1. amorphous In-Ga-Zn oxide (In:Ga:Zn = 2:1:1), In atom (neighbours O at 2.07, 2.09, 2.15, 2.25, 2.40 and 2.47 Å; nearest metal Zn at 3.03 Å; 4.48 Å from the defect) at an O vacancy (charge +1; the missing O was bonded to 3 In and 1 Zn; nearest metals In at 1.4 Å, In at 2.5 Å, In at 2.6 Å, Zn at 2.6 Å and Zn at 3.6 Å): HSE06 on r2SCAN geometries (remark: not checked against measurements; a learned potential made the glass; it may ionize in a larger cell; this method's Ga and In couplings were 30 to 70% too small in two measured radicals; the isotropic part lacks core polarization; this form is never the stable one in HSE06) isotropic ¹¹⁵In hyperfine coupling 169 MHz, principal ¹¹⁵In hyperfine value (smallest in size) 165 MHz, principal ¹¹⁵In hyperfine value (middle in size) 165 MHz, principal ¹¹⁵In hyperfine value (largest in size) 178 MHz
2. Ga1 N1, As dopant on a Ga site (AsGa), electrically neutral, 1x10^20 defects/cc: r2SCAN + T-matrix and Boltzmann transport (remark: this method missed its lab check) mean phonon-defect scattering rate from the mass change alone (1 THz) 0.00026 ns⁻¹, mean phonon-defect scattering rate from the mass change alone (1.5 THz) 0.0014 ns⁻¹, mean phonon-defect scattering rate from the mass change alone (2 THz) 0.0046 ns⁻¹, mean phonon-defect scattering rate from the mass change alone (3 THz) 0.031 ns⁻¹, mean phonon-defect scattering rate from the mass change alone (4 THz) 0.19 ns⁻¹, mean phonon-defect scattering rate from the mass change alone (6 THz) 0.73 ns⁻¹
3. cubic diamond (C), interstitial H atom (H_i), charge 0, spin 1/2, about D3d symmetry, nucleus: C with 4 C at 1.54 to 1.56 Å, 2.53 Å from the atom with the most spin, mean of 12 alike: HSE06 principal ¹³C hyperfine value (smallest in size) 5.01 MHz, principal ¹³C hyperfine value (middle in size) 5.15 MHz, principal ¹³C hyperfine value (largest in size) 7.49 MHz, core-polarization part of the isotropic ¹³C hyperfine coupling -0.38 MHz
4. decomposition CHOH* → COH* + H* over MnP-structured RhSi (011), Si termination, axes b < a < c: r2SCAN+rVV10//rev-vdW-DF2 (remark: not checked against measurements) reaction energy (each species adsorbed separately) 0.76 eV
5. bixbyite In2O3 (Ia-3), Cr on In's site, on the In site with 6 O neighbours at a mean 2.19 Å, net spin 1 μB at charge +2 and 2 μB at charge +1: r2SCAN + one-dimensional multiphonon theory with HSE06 coupling (remark: the host also self-traps holes; the repulsion is overstated; such values missed their lab check badly, and real capture can be far faster) direct multiphonon capture cross-section at 300 K (hole capture at charge +1) 1.6e-22 cm²
6. gaseous AlMe2(dmae)⁺, doublet, cation of: (2-dimethylaminoethoxo)dimethylaluminium: ωB97X-D3(BJ) highest Hirshfeld spin population on one methyl ligand 0.73, Hirshfeld spin population on the 2-dimethylaminoethoxo ligand 0.07
7. amorphous In-Ga-Zn-O (In:Ga:Zn = 5:1:6), O atom (bonded to 1 Ga and 2 Zn; 2.70 Å from the defect) at an O vacancy holding one H (charge +1; as H on metal; the missing O was bonded to 1 In, 1 Ga and 2 Zn; nearest metals Zn at 1.9 Å, In at 2.0 Å, Ga at 2.9 Å, Zn at 3.5 Å and Zn at 3.6 Å): LAK on r2SCAN geometries (remark: such values missed their lab check; a learned potential made the glass; includes a lasting rearrangement of the glass) quadrupole coupling C_Q of ¹⁷O -3.55 MHz
8. amorphous In-Ga-Zn-O (In:Ga:Zn = 1:2:1), In atom (neighbours O at 2.11, 2.12, 2.16, 2.16 and 2.21 Å; nearest metal Zn at 3.12 Å; 3.65 Å from the defect) at an O vacancy holding one H (charge 0; as H on metal; the missing O was bonded to 3 In and 1 Ga; nearest metals Ga at 2.2 Å, In at 2.4 Å, In at 2.5 Å, In at 2.6 Å and Zn at 3.1 Å): LAK on r2SCAN geometries (remark: not checked against measurements; a learned potential made the glass; it may ionize in a larger cell; the isotropic part lacks core polarization; this form is never the stable one in HSE06) isotropic ¹¹⁵In hyperfine coupling 62.8 MHz, principal ¹¹⁵In hyperfine value (smallest in size) 62.1 MHz, principal ¹¹⁵In hyperfine value (middle in size) 62.6 MHz, principal ¹¹⁵In hyperfine value (largest in size) 63.9 MHz